| Compound | Space group | Case | Method | Remark | Result |
|---|---|---|---|---|---|
| amorphous SiO2 surface bearing 4.1 OH groups per nm² | - | bis(2,4-dimethylpentadienyl)ruthenium adsorbed on a full inhibitor layer of (dimethylamino)trimethylsilane (bound by SiMe3(NMe2) + H* → SiC3H9* + C2H7N; 2.8 per nm²), less one molecule per cell,, 1.45 nm² supercell | transition-state theory on rev-vdW-DF2//r2SCAN+rVV10 | not checked against measurements; one patch of a glass that a learned potential made; the slab has a lower form; with estimated vibrations | log10[k_des,mol (s⁻¹)] at 150 °C 12.1 |
| adsorbate-free Pt(111) | - | one impact of a neutral 6.8 eV Xe atom, 45° off normal, 0 K slab, initial line of flight 1.84 and 1.91 Å from two Pt atoms of the top layer, depth z positive into the slab from the outermost host atom | r2SCAN molecular dynamics | one trajectory, not a mean | E_kin,slab(t = 1.3 fs) 0.00 eV; E_kin,slab(t = 24 fs) 0.00 eV; E_kin,slab(t = 44.4 fs) 0.00 eV; E_kin,slab(t = 64.9 fs) 0.00 eV; E_kin,slab(t = 85.7 fs) 0.01 eV; E_kin,slab(t = 108.1 fs) 0.19 eV |
| La-doped wurtzite AlN with La on 8.33% of cation sites | - | (0001) film, -1% biaxial strain, one Al44La4N48 SQS, lowest-barrier unconstrained switching path found, 48 f.u. | r2SCAN+rVV10 | - | volume per cation at the transition state 22.51 Å3; ratio of lattice constants c/a at the transition state 1.667; calculated energy band gap (at the transition state) 3.25 eV |
| isolated neutral Na–Br atom pair | - | lowest electronic state found, unrestricted calculation | scalar-relativistic r2SCAN | - | 2M_S at R = 0.2 Å 4; 2M_S at R = 0.25 Å 2; 2M_S at R = 0.3 Å 2; 2M_S at R = 0.35 Å 0.00; 2M_S at R = 0.4 Å 0.00; 2M_S at R = 0.45 Å 0.00 |
| PH3/m-ZrO2(-111) (clean surface) | - | associative (non-dissociative) adsorption at 0.75 nm⁻² | RPBE-D3//r2SCAN+rVV10 | not checked against measurements | Ead (negative values indicate attraction to the surface) -0.59 eV |
| nitrogen-on-oxygen substitutional defect in InGaZnO4 (amorphous) | - | at an O position whose bonds measured 1.83 and 1.85 Å to Ga and 1.96 Å to Zn before the defect was introduced | HSE06 (relaxed in HSE06) | a learned potential made the glass; not checked against measurements, and a related check on crystals missed; the RPA puts such levels lower in energy; one site in one model | (+1/−1) level's depth below the conduction band minimum 0.98 eV |
| gas-phase ion-pair formation e⁻ + CH2NHMe → NHMe⁺ (rearranged) + CH2⁻ + e⁻ | - | parent molecule: methylaminomethyl radical | ωB97M-V//ωB97X-D3(BJ) | not checked against measurements | 0 K thermochemical threshold energy 9.56 eV |
| Al2O3(11-20) surface | R-3c, No. 167 | corundum structure, 16.6 Å thick slab, O-terminated on both sides, relaxed (1×1) surface cell, cleaved between atomic planes 0.54 Å apart, Al atom 0.98 Å below the topmost atom | DFT-r2SCAN | - | outward displacement from the ideal bulk position -0.06 Å; in-plane displacement from the bulk position 0.11 Å; QTAIM atomic charge 2.50 e; shortest aluminum-oxygen distance 1.838 Å |